DFT results

Compound  Symmetry  Theory  Drude plasma frequency [eV]  vF,rms [×10⁵ m/s]  ρλ [×10⁻¹⁶ Ω m²]  ωp,min [eV]  Drude plasma energy (maximum over directions) [eV]  Resistivity–mean free path product along the best axis [×10⁻¹⁶ Ω m²]
Hf3RhCu2  Cmmm  r2SCAN  4.16  3.71  11.3  3.41  5.01  8.25
Ca3GaAl3  C2/m  r2SCAN  2.77  3.77  25.9  2.18  3.58  16.5